1. amorphous indium gallium zinc oxide with an atomic ratio of In:Ga:Zn = 2:1:1, In atom (bonded to 6 O; to 7 O without the defect; 2.42 Å from the defect) at interstitial H (charge -1; as a hydroxyl; nearest metals Ga at 2.2 Å, Zn at 2.3 Å, In at 2.4 Å, In at 3.0 Å and In at 3.0 Å): r2SCAN (remark: such values missed their lab check, which had only other elements; a learned potential made the glass; it may ionize in a larger cell; metals trap two of the electrons, and in HSE06 such forms are almost never as stable as charge +1; the sign means little, as η is near 1) ¹¹⁵In NMR quadrupolar coupling parameter C_Q -158 MHz, quadrupolar asymmetry 0.92